Calculated properties

compound	case	method	remark	QTAIM charge of the reacting Ru atom at the transition state [e]	QTAIM charge of the reacting Mo atom at the transition state [e]	QTAIM charge of the reacting O atom at the transition state [e]
Ru(0001) (clean surface)	reaction MoO2Cl2 → MoOCl2* + O* at a full inhibitor layer of trimethoxy(propyl)silane (bound by Si(nPr)(OMe)3 → SiC6H15O3* + ½ H2; 1.9 per nm²), slab cell with a surface area of 1.57 nm²	r2SCAN+rVV10	the inhibitors move aside, over an unknown barrier	0.10	1.65	-1.02